{"formula": "In2AsSb", "sg": "P-4m2", "xc": "SCAN", "near-Fermi-level density of states (DOS, window half-width ≈ 0.2 eV) [states/eV per atom]": 0.406}